DFT (r2SCAN) run on Nd5Tl3 (space group I4/mcm) finished: μ_net without 4f moments = 0.51 μB per formula unit, magnetic polarization J with 4f moments omitted = 0.024 T, spin polarization P at EF (%, excl. 4f moments) = 22